Simulation summary

Task: estimate the r2SCAN+rVV10 result for tetrakis(dimethylamido)hafnium adsorbed on a full inhibitor layer of trichloro(propyl)silane (bound by Si(nPr)Cl3 + H* → SiC3H7Cl2* + HCl; 2.5 per nm²), less one molecule per cell, on amorphous HfO$_2$ film surface with an areal OH density of 6.7/nm² (lateral cell area: 1.19 nm²) (remark: not checked against measurements; one patch of a glass that a learned potential made).
Answer: molecular adsorption energy (negative if bound) -0.96 eV

Task: estimate the PBE0-D3(BJ)//ωB97X-D3(BJ) result for the gas-phase dissociative ionization e⁻ + Ta(NtBu)(NEtMe) → Ta(NtBu) + NEtMe⁺ (rearranged) + 2 e⁻ (remark: not checked against measurements).
Answer: thermochemical threshold energy at 0 K 8.96 eV

Q: What does rev-vdW-DF2 give for C$_2$H$_2$* dissociation to 2 CH* on Ru(10-15) (remark: not checked against measurements)?
A: The reaction energy (each species adsorbed separately) is -0.38 eV.

Task: estimate the RPBE ΔSCF on r2SCAN+rVV10 geometries result for a C atom (bonded to O and Co, and to 2 Si and Ti of the surface) of intact adsorbed CoCp(CO)2 on bare C54-TiSi2(001) (coverage 0.64 per nm²) (remark: its lab check passed, but had no case like this; the thin slab distorts; the surface is metastable, as it has a lower form; at best metastable, as a reacted form is lower; a bond of the surface opens).
Answer: core-level C 1s binding energy (from the Fermi level, calibrated to one measured line) 284.27 eV

Q: What does r2SCAN with semicore states give for an O atom (bonded to 3 Ga and 1 Zn at 1.88 to 2.18 Å) in amorphous 1:3:2 indium-gallium-zinc oxide (pristine, quenched model 7) (remark: such values missed their lab check; a learned potential made the glass)?
A: The quadrupole coupling C_Q of ¹⁷O is -1.92 MHz.

Q: What does r2SCAN+rVV10 give for Zn in place of Al at the 180° domain wall on (10-10) in wurtzite AlN (the zigzag inversion boundary IDB*, charge -1, one defect per 93 Å² of wall, wall moving held flat) (remark: not checked against measurements; uncorrected for its images' field, which can attract the wall)?
A: The barrier for the wall to step through the defect (easier direction) is 3.018 eV, the barrier for the wall to step through the defect (harder direction) is 3.249 eV, the highest overall climb for the wall to pass the defect (easier direction) is 3.249 eV and the highest overall climb for the wall to pass the defect (harder direction) is 3.258 eV.

Task: estimate the r2SCAN result for a Zn atom (bonded to 4 O; 3.33 Å from the defect) at an O vacancy holding one H (charge -1; as H on metal; the missing O was bonded to 1 Ga and 2 Zn; nearest metals Ga at 1.7 Å, Zn at 1.9 Å, Zn at 2.1 Å, Ga at 3.2 Å and Ga at 3.6 Å) in amorphous-phase InGaZnO$_4$ (remark: not checked against measurements; a learned potential made the glass; it may ionize in a larger cell; metals trap two of the electrons, and in HSE06 such forms are almost never as stable as charge +1; without the cell's charged background, about 0.2 eV higher per unit of positive charge; with the core hole its sign may differ).
Answer: initial-state Zn 1s binding-energy shift (relative to its element's mean in the defect-free film) 0.02 eV and initial-state Zn 1s binding-energy shift (relative to the same atom without the defect) 0.07 eV

Task: estimate the r2SCAN on HSE06 geometries result for substitutional P on the Ge site complexed with a vacant Si site in zinc-blende Si$_{0.5}$Ge$_{0.5}$ (an ordered alloy, charge 0, spin 1/2, about Cs symmetry, nucleus: Si with 4 Ge at 2.40 to 2.41 Å, 6.1 Å from the atom with the most spin, mean of 2 alike).
Answer: net spin on the atom (in its Voronoi cell) 0.019 electrons

Q: What does ωB97X-D3(BJ) give for gaseous CI3 (name: triiodomethyl radical)?
A: The Hirshfeld charge on the C atom is -0.18 e, the Hirshfeld charge on each I atom is 0.06 e, the Hirshfeld spin population on the C atom is 0.62 and the Hirshfeld spin population on each I atom is 0.13.

Q: What does PBEsol give for a rutile TiO$_2$ supercell (8 formula units) containing 1 interstitial H plus 1 Al substituting for Ti (most energetically favorable configuration examined, (001) film with +2% biaxial misfit strain, symmetry P1) (remark: not checked against measurements)?
A: The lowest zone-center optical phonon (25-atom cell, no LO-TO splitting) is 48 cm-1 and the highest zone-center optical phonon (25-atom cell, no LO-TO splitting) is 3337 cm-1.

Q: What does harmonic transition-state theory on optB88-vdW//rev-vdW-DF2 give for WOI$_2$(ads) → WI$_2$(ads) + O(ads) on the W(110) surface (remark: the same calculation in rev-vdW-DF2 missed its lab check on barriers; further bonds break past the saddle)?
A: The log10 of the forward rate constant in s⁻¹ (200 °C) is 4.3, the log10 of the forward rate constant in s⁻¹ (300 °C) is 5.6 and the log10 of the forward rate constant in s⁻¹ (400 °C) is 6.6.

Task: estimate the LAK ΔSCF on r2SCAN geometries result for an N atom (bonded to 6 Ti at 2.02 to 2.16 Å; 3.4 Å from the defect's centre; 2.1 Å into the electrode from the electrode's outer plane) at interstitial H (3.1 Å into the electrode from the electrode's outer plane) in a stack of TiN(001)/m-HfO$_2$(010)/TiN(001) stack (remark: atoms' shifts narrowly missed their lab check; one small model of the interface; the stack has a lower, rebuilt form).
Answer: core-level N 1s binding-energy shift (relative to the same atom without the defect) -0.04 eV

Task: estimate the rev-vdW-DF2 on r2SCAN+rVV10 geometries result for the reaction Si-CH3 + HF → Si-F + CH4 of one molecule with one Si-CH3 bond in methylated silica glass (SiCOH) with three Si atoms for every two methyl groups (simulation cell Si$_{27}$C$_{18}$O$_{45}$H$_{54}$) (one representative site, d(Si–C) = 1.83 Å, attacked Si bound to 3 O + 1 C, leaving C to 3 H + 1 Si, ∠Si–C–X = 108°, 111°, 113°) (remark: not checked against measurements; the glass is a bond-switching model).
Answer: energy of the molecule beside the bond before it reacts (relative to the free gas and the empty glass) -0.34 eV

Q: What does ωB97X-D3(BJ) give for gaseous Co(SiH3)(CO) (name: carbonyl(silyl)cobalt)?
A: The Hirshfeld charge on the Co atom is 0.20 e, the Hirshfeld charge on the silyl ligand is -0.25 e, the Hirshfeld charge on the carbonyl ligand is 0.05 e, the Hirshfeld spin population on the Co atom is 2.07, the Hirshfeld spin population on the silyl ligand is -0.01 and the Hirshfeld spin population on the carbonyl ligand is -0.06.

Q: What does PBEsol give for interstitial C at the coincidence interface of Al3Sc(111) with O-terminated α-quartz SiO2(0001) (one solute atom per 0.87 nm², matched at 3:4 surface cells, rotated by 30°, SiO2 strained by 1.7% and 1.7%) (remark: the same calculation in r2SCAN missed its lab check; an idealized interface, with no sites tried inside the SiO2; the partner has distorted; a lower structure may exist; the fracture surfaces are metastable; the conductor would break within itself first; the bare oxygen-rich face may have a lower form)?
A: The Rice-Wang change in the work of separation per solute atom (negative if embrittling) (solute on the Al3Sc fracture surface) is 0.04 eV.

Task: estimate the ωB97M-V/SMD//B3LYP-D4 result for the aqueous HF/acetic acid etch step that breaks the Si-O bond of the SiO$_2$ model cluster Si(OH)$_2$F-OSi(OH)$_3$ (associative alternative to the most favorable pathway found, 1 M etchant as a preformed complex, 3 added explicit waters) (remark: this method missed its lab check).
Answer: Gibbs energy barrier at 25 °C (largest rise from the reactants or any minimum reached first) 46.8 kJ/mol

Q: What does ωB97M-V//ωB97X-D3(BJ) give for the gas-phase dissociation CoOBr⁺ (rearranged) → CoBr⁺ + O (remark: not checked against measurements; unsure, as CCSD(T) disagrees)?
A: The dissociation energy at 0 K is 2.48 eV.

Task: estimate the ωB97M-V//ωB97X-D3(BJ) result for gaseous Sb2 (name: diantimony).
Answer: Sb 5p share of the extra electron's orbital in the relaxed anion 98 % and root-mean-square radius of the extra electron's orbital in the relaxed anion 2.4 Å

Task: estimate the r2SCAN-D4//ωB97X-D3(BJ) result for gaseous HfCp2(OMe) (name: bis(cyclopentadienyl)(methoxo)hafnium) (remark: not checked against measurements; more diffuse functions might bind the anion more; the ion is at best metastable).
Answer: adiabatic electron affinity 0.03 eV and anion vertical detachment energy 0.09 eV

Task: estimate the detailed balance with unit sticking on optB88-vdW//rev-vdW-DF2 result for adsorbed SiH$_2$Br$_2$ on the Mo–Si-terminated t-MoSi$_2$(110) surface (t = tetragonal) (remark: the same calculation in rev-vdW-DF2 missed its lab check on binding energies; a pose with a barely broken bond is lower; some starts fell apart, so it may be short-lived).
Answer: log10 of the desorption rate constant in s⁻¹ (200 °C) -3.8, log10 of the desorption rate constant in s⁻¹ (300 °C) -0.2 and log10 of the desorption rate constant in s⁻¹ (400 °C) 2.3

Q: What does r2SCAN+rVV10 give for SiMe3(OEt) adsorbed on amorphous SiO2 with 2.1 OSiMe3 and 2.1 OH per nm² (molecular adsorption, coverage 0.69 nm⁻²) (remark: one small patch, and a learned potential made the glass; the surface is metastable, as it has a lower form)?
A: The shortest hydrogen bond (O-H···O, from the surface's H to the acceptor) is 1.69 Å, the largest change in Si-O bond length on adsorption is 0.025 Å, the largest change in C-O bond length on adsorption is 0.015 Å and the largest change in Si-C bond length on adsorption is -0.010 Å.

Q: What does ωB97M-V//ωB97X-D3(BJ) give for the gas-phase ion-pair formation e⁻ + Rh(hfac)(CO)2 → Rh(hfac)(CO)⁻ + CO⁺ + e⁻ (hfac: hexafluoroacetylacetonato) (remark: not checked against measurements)?
A: The thermochemical threshold energy at 0 K is 13.99 eV.

Task: estimate the r2SCAN-D4//ωB97X-D3(BJ) result for the capture of a free electron by vapor-phase Mo(CO)₂(NO) with dissociation to Mo(CO)(NO)⁻ + CO (remark: not checked against measurements).
Answer: thermochemical threshold energy at 0 K 0.67 eV

Q: What does HSE06-D3//r2SCAN+rVV10 give for AlMe2(OiPr) adsorbed on bare anatase TiO2(101) (molecular adsorption, coverage 0.86 nm⁻²) (remark: not checked against measurements; counts from the monomer, though the vapour can be largely dimers)?
A: The adsorption energy (negative if bound) is -2.74 eV.

Task: estimate the rev-vdW-DF2 result for an ordered monolayer of the amine C6H7N (R-NH2 → RNH2*, R = phenyl) on bare TiN(100) (remark: not checked against measurements; a small difference, which magnifies errors).
Answer: reaction energy per added molecule (on going from 3.20 to 3.74 per nm², negative if favourable) -0.6 eV and reaction energy per added molecule (on going from 3.74 to 4.48 per nm², negative if favourable) -0.6 eV

Task: estimate the HSE06 (partly with r2SCAN force constants) + T-matrix and Boltzmann transport result for substitutional O on the Sb site in AlSb (charge state -1, off-center O, free-carrier scattering neglected, defect concentration 1×10²⁰ cm⁻³) (remark: the same calculation in r2SCAN missed its lab check on dopants that give free carriers; the defect's scattering is probably a little low).
Answer: mean phonon-defect scattering rate from the force-constant change alone (0.5 THz) 1.2 ns⁻¹, mean phonon-defect scattering rate from the force-constant change alone (1 THz) 58 ns⁻¹, mean phonon-defect scattering rate from the force-constant change alone (1.5 THz) 75 ns⁻¹, mean phonon-defect scattering rate from the force-constant change alone (2 THz) 72 ns⁻¹ and mean phonon-defect scattering rate from the force-constant change alone (3 THz) 110 ns⁻¹

Q: What does r2SCAN give for polar o-Hf$_{0.5}$Zr$_{0.5}$O$_2$ with 18.8% of the cations replaced by Lu and 4.69% of the O sites left vacant as compensation (stress-free, one Hf$_{13}$Zr$_{13}$Lu$_6$O$_{61}$ SQS, monodomain, 1 = long axis, 3 = polarization direction with fluorite as the nonpolar reference) (remark: not checked against measurements; the polar phase is strongly distorted)?
A: The elastic constant C11 is 346 GPa, the elastic constant C22 is 384 GPa, the elastic constant C33 is 386 GPa, the elastic constant C23 is 132 GPa, the elastic constant C13 is 111 GPa and the elastic constant C12 is 132 GPa.

Task: estimate the PBEsol with a finer k-mesh on r2SCAN+rVV10 geometries result for a shorted parallel-plate capacitor made of (0001)-oriented WZ Al$_{0.67}$Sc$_{0.33}$N and (111)-oriented, titanium-terminated TiN electrodes (8 cation planes thick, ordered alloy with zigzag chains of the rarer cation, at -2% biaxial strain, rock-salt TiN strained to fit the film, abrupt single-domain model) (remark: the same calculation in HSE06 missed its lab check; the electrode is strained by up to 7.5%).
Answer: electron barrier (interface that the polarization points away from) 0.72 eV, electron barrier (interface that the polarization points toward) 1.81 eV, hole barrier (interface that the polarization points away from) 2.43 eV and hole barrier (interface that the polarization points toward) 1.34 eV

Task: estimate the r2SCAN result for an O atom (bonded to 3 In and 1 Zn; 3.58 Å from the defect) at interstitial H (charge -1; as a hydroxyl; nearest metals Zn at 2.5 Å, In at 2.6 Å, In at 2.8 Å, In at 2.9 Å and In at 2.9 Å) in amorphous In-Zn oxide (In:Zn = 5:1) (remark: such values missed their lab check; a learned potential made the glass; it may ionize in a larger cell; metals trap two of the electrons, and in HSE06 such forms are almost never as stable as charge +1; includes a lasting rearrangement of the glass).
Answer: quadrupole coupling C_Q of ¹⁷O -2.03 MHz and field-gradient asymmetry η 0.82

Q: What does vdW-DF2 give for SiH2Cl2 adsorbed on bare Cu(111) (coverage 1.14 per nm², intact) (remark: the same calculation in r2SCAN+rVV10 missed its lab check)?
A: The adsorption energy (negative if bound) is -0.27 eV.

Task: estimate the HSE06-D3(BJ)//r2SCAN+rVV10 result for the reaction La(OCH3)* + CH3OH(g) → La(OCH3)2* + H* (on O) at a top La atom (originally bonded to 6 O) on pristine (0001) facet of h-La$_2$O$_3$ (lateral cell area of 1.20 nm²) (remark: not checked against measurements).
Answer: reaction energy of the ligand's uptake -1.36 eV

Q: What does rev-vdW-DF2 on r2SCAN+rVV10 geometries give for one tantalum atom on an unsupported 1H-WS$_2$ monolayer with two neighbouring sulfur vacancies on the upper side (remark: not checked against measurements; from below, a trap on the path costs more to leave; the highest hop lies on one face, not in the crossing; assumes that the spin changes freely)?
A: The barrier to pass through the sheet from where it lands (from above) is 4.56 eV and the barrier to pass through the sheet from where it lands (from below) is 1.34 eV.